Computed values

Compound; Space group; Case; Method; Remark; Result; lab value
HfPtS2Se2; -; two-dimensional crystal; DFT-PBEsol; -; E_vac − E_CBM 4.98 eV; -
4H-silicon carbide; -; initialized in form 1 of P63mc; DFT-HSE06; -; theoretical Eg 3.22 eV; band gap 3.2 eV (4H, 298 K)
Fe2OF3; Cmcm; +1% biaxial strain in the (001) plane, other dimensions held; PET-OMat-S (machine-learned potential); not the ground state; "E_strained − E_unstrained 1.668 meV atom⁻¹; average in-plane stress (tensile positive) 2.128 GPa"; -
AlTaO4; Pbcn; -; DFT-HSE06; -; theoretical Eg 5.01 eV; -
spinel MgNi2O4; -; -; DFT-PBE; -; "mass per unit volume 4.795 g cm⁻³; mean nearest-neighbor separation 1.971 Å; cell parameter a 8.290 Å; average of the 4 shortest interatomic distances from the Mg site 1.987 Å"; -
γ-TiH; P42/mmc; +1.2% biaxial strain in the (001) plane; WC; -; lowest zone-center optical phonon frequency (negative if imaginary) 193.1 1/cm; -
Na3TaSb2O9; P-3m1, no. 164; -; PBE0@PBE; -; theoretical Eg^dir 4.969 eV; -
Pb7S6Se; C2/m; +1% uniaxial strain along [001]; DFT-PBEsol; -; "E_strained − E_unstrained 0.432 meV atom⁻¹; uniaxial stress (+ tensile, − compressive) 0.535 GPa"; -
Fe2Co3Pt; Cmmm, no. 65; ε_[001] = -3%, uniaxial; MACE-MPA-0 (machine-learned potential); -; mean atomic volume 12.3 Å3/atom; -
Na3SbTe4; Pm-3m; -; PET-OMat-S (machine-learned potential); -; E_f -0.22 eV/atom; -
cubic zirconium oxysulfide; -; -; DFT-PBE; -; "ν (Hill average) 0.324; longitudinal sound velocity vl (polycrystalline) 6.417 km/s; polycrystalline transverse sound velocity 3.276 km/s; Debye temperature (elastic) 435.6 K"; -
ordered MoS0.5Te1.5; P3m1, no. 156; -; GLLB-SC; -; theoretical Eg 0.42 eV; -
ordered P2Se0.5S2.5; Cm, no. 8; under 1 GPa pressure; PET-MAD-S 1.6+D3(BJ) (machine-learned potential); -; lowest zone-center optical phonon frequency (negative if imaginary) 30.43 1/cm; -
YInGa4N6; Cm, no. 8; -; DFT-PBE; -; mean atomic volume 13.3 Å3/atom; -
MoSTe; R3m, no. 160; ε_[1-100] = +1%, uniaxial; HSE06@PBE; -; theoretical Eg 0.87 eV; -
zinc-blende mercury sulfide; -; cell parameters taken from CdS; r²SCAN+rVV10; -; "longitudinal sound velocity vl (polycrystalline) 3.312 km/s; polycrystalline transverse sound velocity 1.221 km/s; Debye temperature (elastic) 140.9 K"; "unstrained HgS (cinnabar, P3121): longitudinal speed of sound 2.4 km/s, transverse speed of sound 1.27 km/s; unstrained HgS (phase not stated): Debye temperature 152 K (calorimetric, extrapolated to 0 K)"
Sr2RuNbO6; C2/m, no. 12; ε_[010] = +2%, uniaxial; DFT-r2SCAN; -; magnetic moment per atom 0.10 Bohr magnetons per atom; -
SrPbZr2O6; Pmm2, no. 25; -; DFT-PBEsol; doubtful; CBM effective mass 1.27 m0; -
Sc2GeSiO7; Cm, no. 8; -; SevenNet-l3i5 (machine-learned potential); without LO-TO splitting; highest-frequency Γ mode without LO–TO splitting 1038 1/cm; -
ordered In0.2Ga0.8P; I-4m2, no. 119; -; PET-OMAD-S+D3(BJ) (machine-learned potential); -; bulk modulus K 81 GPa; -
α-nickel(II) sulfide; -; relaxed from P63/mmc; MACE-MPA-0 (machine-learned potential); -; E_f -0.27 eV/atom; formation enthalpy -92.8 kJ/mol (NiAs type, 298 K)
MgSnZn2O4; P-42m, no. 111; under 8 GPa pressure; DFT-PBE; doubtful; harmonic average of the effective mass of holes over crystal directions 1.683 m0; -
CaPb9Co2; P6/mmm, no. 191; -; PET-OMat-S (machine-learned potential); -; "single-crystal elastic constant C44 12.55 GPa; ν (Hill average) 0.400; longitudinal sound velocity vl (polycrystalline) 2.348 km/s; polycrystalline transverse sound velocity 0.958 km/s; Debye temperature (elastic) 104.7 K"; -
MnCoNi2; Pmmm, no. 47; ε_[100] = -1%, uniaxial; DFT-PBEsol; -; "density of states within about 0.4 eV of the Fermi energy 1.284 states/eV per atom; maximum local spin moment 2.810 μ_B; E_strained − E_unstrained 1.041 meV atom⁻¹; uniaxial stress (+ tensile, − compressive) -2.967 GPa"; -